{"formula": "(101̄0) surface of fluorinated wurtzite-type ZnO, 11.9 F atoms/nm²", "case": "ligand transfer F* + BI3 → I* + BFI2, which hands I to a top Zn atom (originally bonded to 4 F and 1 O), 1.34 nm² supercell", "xc": "r²SCAN+rVV10", "remark": "the surface is metastable, as it has a lower form", "Bader charge of the reacting Zn atom in the activated complex [e]": 1.42, "Bader charge of the reacting F atom in the activated complex [e]": -0.88, "Bader charge of the reacting B atom in the activated complex [e]": 1.27, "Bader charge of the reacting I atom in the activated complex [e]": -0.33}
{"formula": "uncovered Cu(110) surface", "case": "reaction ZnEt2 → ZnEt* + Et* (dissociative adsorption), 1.08 nm² supercell", "xc": "r²SCAN+rVV10", "net charge of the reacting Zn atom from Bader analysis of the transition state [e]": 0.55, "net charge of the reacting C atom from Bader analysis of the transition state [e]": -0.26}